formula, case, method, remark, result
"supported W_6 cluster on bare TiN(111), Ti-terminated", "putative global minimum, unreacted with the surface", PBEsol, "the same calculation in r2SCAN+rVV10 missed its lab check; includes a change of the slab's own moment; a larger cell may hold a lower, longer shape; the program warned about an electronic state; the slab's magnetism may be an artefact", island binding energy per atom with respect to well-separated adatoms (> 0 if bound) 1.41 eV; detachment energy of one atom to an isolated adatom 1.87 eV
Ru_5 on α-cristobalite SiO2(101) with 4.9 F/nm², "putative global minimum, unreacted with the surface", r2SCAN+rVV10, this method missed its lab check; rests on an intact structure that is metastable against reacting with the surface; the program warned about an electronic state, island binding energy per atom with respect to well-separated adatoms (> 0 if bound) 2.78 eV; detachment energy of one atom to an isolated adatom 4.24 eV; energy per atom relative to the bulk metal 3.37 eV; binding energy per atom relative to free atoms (positive = bound) 3.30 eV; dissociation energy into adsorbed 3-atom and 2-atom clusters 5.36 eV
"a 4-atom Ti cluster on bare Si(100), with buckled dimers (p(2×2))", "lowest form found, unreacted with the surface", r2SCAN+rVV10, this method missed its lab check; may include a change of the surface itself; an atom lies within the surface; a much lower form may have been missed; the flat form isn't level, island binding energy per atom with respect to well-separated adatoms (> 0 if bound) -0.12 eV; energy per atom relative to the bulk metal -0.09 eV; binding energy per atom relative to free atoms (positive = bound) 4.96 eV